SnPb7Se4Te4 in Pm, -2.4% biaxial strain in the (010) plane by r2SCAN+rVV10 -> largest Sn–ligand distance in the first coordination shell 3.209 Å, lattice strain Δd/d0 of the (010) planes 1.738 %
orthorhombic Sn4AuK3 in Pmmn, orthorhombic, under an applied pressure of 1 GPa by DFT-HSE06 -> largest Sn–ligand distance in the first coordination shell 3.119 Å, relative change in volume ΔV/V0 -5.661 %